Computed values

Q: What does r²SCAN+rVV10 give for the (0001) surface of Tl2Se in P63/mmc?
A: The VBM depth below vacuum is 4.18 eV.